Pt5AlP(001) surface [P4/mmm, #123], terminated by a half-occupied layer of P over 2 Pt by DFT-r2SCAN -> electron work function 5.5 eV